DFT (LDA) predicts that Hf2ZrN (space group Immm) has an enthalpy of formation of -1.13 eV/atom.
mBEEF gives Nb2CSi (space group P63/mmc) an enthalpy of formation of -0.55 eV/atom.
r2SCAN+rVV10 gives Rh2CuIn3 intermetallic (space group Cmmm) an enthalpy of formation of -0.33 eV/atom.
optB86b-vdW gives MgY2Zn (space group Fm-3m) an enthalpy of formation of -0.20 eV/atom.
DFT (LDA) gives L12 trinickel silicide an enthalpy of formation of -0.55 eV/atom. In experiments on it, the formation enthalpy is -148.5 kJ/mol (L12).
rev-vdW-DF2 predicts that ordered Ba0.25Sr0.75HAs (space group Imm2) has an enthalpy of formation of -0.65 eV/atom.
RPA@r2SCAN gives B2PSb (space group R3m) an enthalpy of formation of 0.03 eV/atom.
hybrid DFT (HSE06) predicts that cesium lead antimonide (Cs2PbSb2) (space group Ibam) has an enthalpy of formation of -0.36 eV/atom.
hybrid DFT (HSE06) gives Rb5CuSbAs (space group R3m) an enthalpy of formation of -0.37 eV/atom.
DFT (PBEsol) gives defect chalcopyrite manganese gallium sulfide an enthalpy of formation of -0.66 eV/atom.
optPBE-vdW gives potassium lithium selenide (KLiSe) (space group P-6m2) an enthalpy of formation of -1.24 eV/atom.
DFT (r2SCAN) gives Pb2ZnO2Br2 (space group C2/m) (remark: doubtful: it includes the strain energy of another functional's geometry) an enthalpy of formation of -1.35 eV/atom.
PBEsol+SOC predicts that Sr2Mg2HfScPt4 (space group C222) (remark: doubtful: it includes the strain energy of another functional's geometry) has an enthalpy of formation of -0.80 eV/atom.
DFT (PBEsol) gives lead calcium sulfide (PbCaS2) (space group R-3m) an enthalpy of formation of -1.37 eV/atom.
DFT (r2SCAN) predicts that YTiMoIr2 intermetallic (space group I-4m2) has an enthalpy of formation of -0.67 eV/atom.
DFT (PBEsol) predicts that ordered Cs1.5Rb0.5NaP (space group P3m1) has an enthalpy of formation of -0.25 eV/atom.